Calculated properties

Ba2CaTe3 in Fddd was studied in r²SCAN+rVV10 shifted to the HSE06 gap, where its static refractive index n(0) equals 2.38, its optical permittivity ε_opt equals 5.65, its n(589 nm) equals 2.59, its birefringence Δn at long wavelengths equals 0.005, its optical anisotropy Δn (589 nm) equals 0.013 and its absorption threshold for vertical transitions at α = 1 μm⁻¹ equals 2.73 eV.